According to DFT-r2SCAN, a substitutional ruthenium atom in diamond cubic elemental silicon in Fd$\bar{3}$m has a closest ruthenium–silicon distance, charge state 0 of 2.32 angstrom and a displacement of Ru from the lattice site in charge state 0 of 0.04 angstrom.